## Li5Mn3P4 in P-4m2
r2SCAN meta-GGA results
formation energy from the elements: -0.73 eV/atom

## Sr₂LuTaO₆ in #12
HSE06 hybrid DFT results
magnetization M: 0.00 μ_B/atom

## TiFeCo₂ in #221
r2SCAN meta-GGA results
crystal density: 7.43 g/cm3
formation energy with respect to competing phases: 4 meV atom⁻¹
cohesive energy: 5.01 eV/atom
DOS(E_F): 0.30 per eV per atom

## YCuZnP2 in P3m1
r2SCAN meta-GGA results
magnetization M: 0.00 μ_B/atom

## KNiO₂ in #12
r2SCAN+U results
crystal density: 3.14 g/cm3
formation energy with respect to competing phases: -1 meV atom⁻¹

## URhPdGaGe in #129
r2SCAN meta-GGA results
volume per atom: 18.2 Å³/atom

## AcBiFe2O6 in R3
r2SCAN+rVV10 results
crystal density: 8.61 g/cm3
formation energy with respect to competing phases: 2 meV atom⁻¹
cohesive energy: 5.53 eV/atom

## Hg3TeS2 in C2
r2SCAN+rVV10 results
crystal density: 8.30 g/cm3
formation energy with respect to competing phases: 25 meV atom⁻¹
cohesive energy: 2.00 eV/atom